Computed values

SrMgSn (Pnma), (010) surface, 9.7 Å film by r2SCAN+rVV10 => VBM depth below vacuum 3.22 eV
(100)-oriented beta-RbCrCl3 surface (C2/m), 12.0 Å film by HISS (remark: not the ground state) => VBM depth below vacuum 5.88 eV
HgZnO2 (R-3m), (11-20) surface, 8.0 Å film by r2SCAN+D4 => VBM depth below vacuum 5.58 eV
monoclinic calcium titanium fluoride (CaTiF6) (C2/m), (100) facet, 12.3 Å film by DFT (PBEsol) => VBM depth below vacuum 9.24 eV